CaMoS2Cl (space group I-4m2, no. 119)
functional: PET-OMat-S (machine-learned potential)
C44: 8.95 GPa
Hill-averaged Poisson ratio: 0.372
polycrystalline P-wave velocity: 4.943 km/s
polycrystalline transverse sound velocity: 2.231 km/s
elastic-constant Debye temperature TD: 257.6 K